When LaYAgMg [P4mm, no. 99] is calculated with PET-MAD-S 1.6 (machine-learned potential) (remark: doubtful: it relaxed to a cell whose proportions differ from the given one's by over 8%), the bulk elastic modulus is 44 GPa.